{"compound": "reaction Ru(EtCp)(dmpd)* → Ru(dmpd)* + (EtCp)* on Ru(0001) precovered with 7.5 O per nm²", "system": "1.59 nm² cell, dmpd: 2,4-dimethylpentadienyl", "method": "harmonic transition-state theory on r²SCAN+rVV10//rev-vdW-DF2", "remark": "the same calculation in rev-vdW-DF2 missed its lab check on clean surfaces' barriers; DFT didn't follow the whole path; may be too fast, as any rise to the separated fragments isn't counted", "log10 of the forward rate constant in s⁻¹ at 200 °C": -3.1, "log10 of the forward rate constant in s⁻¹ at 300 °C": -0.2, "log10 of the forward rate constant in s⁻¹ at 400 °C": 1.8}
{"compound": "surface reaction CH3NH2_ads → CH3NH_ads + H_ads on single-crystal Mo(321)", "method": "harmonic transition-state theory on RPBE//rev-vdW-DF2", "log10 of the forward rate constant in s⁻¹ at 200 °C": 6.4, "log10 of the forward rate constant in s⁻¹ at 300 °C": 7.5, "log10 of the forward rate constant in s⁻¹ at 400 °C": 8.2, "base-10 logarithm of the per-site reverse rate constant in s⁻¹ at 300 °C and unit coverages": -3.5, "log10 of the probability of reaction per surface impingement from the gas at 300 °C": -2.5}